DFT results

Crystal  Symmetry  Functional  Long-wavelength refractive index  High-frequency dielectric constant  Refractive index at a wavelength of 589 nm  Δn(λ → ∞)  Birefringence at 589 nm  Abbe number V_d
ZnH2Se2O6  P21/c, No. 14  r2SCAN shifted to the HSE06 gap  1.80  3.25  1.83  0.092  0.101  42